Computed values

With DFT-PBEsol, we obtain for an atomically thin sheet of Sc2Se3 an EA of 4.96 eV.
With HISS, we obtain for an atomically thin sheet of Re2SSe2Te [P-1, No. 2] (1 layer) an EA of 3.84 eV.